DFT results

1. Ru2 Ta1 V1 (Fm-3m): DFT (r2SCAN) average volume per atom 14.8 A^3/atom